Computed values

| formula | symmetry | case | method | result | experimental value |
|---|---|---|---|---|---|
| Ti$_{2}$NbN$_{3}$(001) | Immm | 9.2 Å film | DFT (PBE) | mean distance to the nearest neighbour 2.082 Å; distance between the film's outermost nuclei 7.648 Å; shortest distance between two atoms 2.008 Å | - |
| cubic Li3Bi | Fm-3m | - | DFT (r2SCAN) | lattice constant a 6.701 Å | a = 6.71 Å (DO_3) |
| WMoS$_{2}$Te$_{2}$ | Pm | sheet, 1 layer | PBE+D3(BJ) | formation energy -0.44 eV per atom | - |
| Pb2SSe | P2/m | neutral Pb vacancy (site 2 of 4), 24-atom cell | DFT (PBEsol) | mean outward shift of the defect site's first shell of neighbours 0.105 Å; largest shift of a host atom 0.173 Å | - |